Computed values

Calculations on monoclinic CoZnB (space group C2/m, monoclinic) with DFT (r2SCAN) yield a theoretical density of 7.57 g/cm³, a formation energy with respect to competing phases of 38 meV atom⁻¹, an atomization energy per atom of 4.28 eV atom⁻¹ and a total density of states (TDOS) at E_F of 0.28 per eV per atom.

Calculations on CaAlO2 (space group P21/c) with DFT (r2SCAN) yield a volume per atom of 15.5 Å³/atom.

Calculations on a (10-11)-oriented hexagonal Zr3TaOs3Si2 surface (space group P-62m, hexagonal) with DFT (r2SCAN) yield an E_surf of 2.59 J/m^2.

Calculations on chalcopyrite zinc tin phosphide (gap: G0W0, wavelength: 589, thickness: 500) with DFT (r2SCAN) yield a calculated Kane energy E_P of the lowest direct interband transition of 12.56 eV.

Calculations on AgBi2SbO6 (space group Pbcn) with r²SCAN+rVV10 yield a volume per atom of 14.8 Å³/atom.

Calculations on a (103)-oriented tetragonal VCrAl surface (space group I4mm, tetragonal) with DFT (r2SCAN) (remark: may be polar) yield an E_surf of 2.34 J/m^2.

Calculations on monoclinic Nb3V2Ge (space group C2/c, monoclinic) with DFT (r2SCAN) yield a heat of formation of -0.25 eV atom⁻¹.

With r²SCAN+rVV10, we obtain for triclinic CoIr2S5 (space group P-1, triclinic) a heat of formation of -0.46 eV atom⁻¹.

Calculations on arsenopyrite-type rhodium diphosphide (space group P21/c, monoclinic) with r²SCAN+rVV10 yield a volume per atom of 15.0 Å³/atom.

With hybrid DFT (HSE06), we obtain for FeO (space group C2/c) a net magnetic moment μ of 0.00 μ_B/atom.

With r²SCAN+U, we obtain for cubic AcCoO3 (space group Pm-3m, cubic) a site magnetic moment (max.) of 2.03 Bohr magnetons, a magnetization of 0.39 T, an absolute value of the spin polarization at E_F of 100 % and a min(E_non-FM) − E_FM of 44 meV per magnetic atom.

With DFT (r2SCAN), we obtain for orthorhombic CsLiFe2Se4 (space group Pma2, orthorhombic) a heat of formation of -0.82 eV atom⁻¹.

Calculations on RhInSb2 (space group P63/mmc) with r²SCAN+rVV10 yield a heat of formation of -0.17 eV atom⁻¹.

With DFT (r2SCAN), we obtain for tetragonal Sr2Cu2IrO5 (space group I4/mmm, tetragonal) a volume per atom of 12.8 Å³/atom.

With hybrid DFT (HSE06), we obtain for KCuMoS4 (space group I-4) a calculated band gap of 1.88 eV.

Calculations on InRhTiO5 (space group P1) with DFT (r2SCAN) yield a volume per atom of 11.0 Å³/atom.